DFT results

Within r2SCAN, migration of the boron interstitial in cubic tungsten mononitride [Pm-3m, no. 221] (at the highest saddle for diffusion in three dimensions, B next to 1 N) is found to have a Bader charge of B of 0.60 e and a Bader volume of B of 5.1 Å³. Within r2SCAN, N on B's site next to Si on B's site in h-BN [P63/mmc] (at the measured lattice, charge +1, atom: B with 3 N at 1.42 to 1.54 Å, 2.7 Å from the defect) is found to have a Bader charge of B (ground state) of 2.21 e and a change in the Bader charge of B (from the perfect crystal) of -0.01 e. The B–vacancy complex in cubic tungsten [Pm-3n, no. 223] (the lowest of the inequivalent W sites, B next to 8 W) was studied in r2SCAN, where its Bader charge of B equals -0.81 e and its Bader volume of B equals 11.1 Å³. A B atom (bonded to 3 C, and to O of the surface) of intact adsorbed BMe3 on (OH + H)/Si(100)-(2×1) (one pair per dimer, all OH on one side of the row) (coverage 0.85 per nm²) was studied in r2SCAN on r2SCAN+rVV10 geometries (remark: the surface is metastable, as it has a lower form), where its Bader charge of B (ground state) equals 2.02 e, its Bader charge of B (with the core hole, counting its charge) equals 0.32 e and its adsorbate's gain of Bader electrons with the core hole (which overstates the charge transfer) equals 0.30.